Hf2ZrNbN4 (space group P3m1) by DFT (r2SCAN) -> electronic DOS in a window of about ±0.2 eV centered on the Fermi energy 0.342 states/eV per atom